Simulation summary

DFT (r2SCAN) run on Zn2MoO4(SeO3) in P21, No. 4 finished: incompressibility = 47 GPa
DFT (r2SCAN) run on Rh4AgIn5 in P4/mmm, No. 123 finished: incompressibility = 136 GPa